Computed values

SrAu2AgAl2 in P-3m1
functional: SevenNet-l3i5 (machine-learned potential)
cell volume per atom: 21.6 A^3/atom